Computed values

Within r2SCAN+rVV10//rev-vdW-DF2, the reaction cyclo[CH2CH2CH2CH2CH2CH2]* → cyclo[CH2CH2CH2CH2CH2CH]* + H* on Ru(10-11) (remark: not checked against measurements) is found to have a reaction energy relative to isolated adsorbed species, without coadsorbate interactions of -0.53 eV.